{"compound": "ZnTiN2", "space_group": "I-42d", "system": "neutral V_Zn, pure-element reservoirs, 40-atom supercell", "method": "DFT-PBEsol", "formation energy [eV]": 5.24}